At the MS2 level, Sn3NbS3Se5 (space group P3m1) shows a DOS near E_F (about ±0.4 eV) of 0.200 states/eV per atom. At the PBEsol level, AcRuCoO6 (space group P-31c) shows a DOS near E_F (about ±0.4 eV) of 0.529 states/eV per atom, a spin polarization near E_F of 26.15 %, a maximum local spin moment of 1.250 μ_B and a ΔE relative to the P312 configuration of -0.151 meV/atom. At the OFR2 level, LuCrB4 (space group Cmmm) (on the lattice of ScCrB4) shows a DOS near E_F (about ±0.4 eV) of 0.216 states/eV per atom. At the PBEsol level, Fe8GaN4 (space group I4/m) shows a DOS near E_F (about ±0.4 eV) of 0.986 states/eV per atom, a spin polarization near E_F of -27.39 % and a maximum local spin moment of 1.367 μ_B.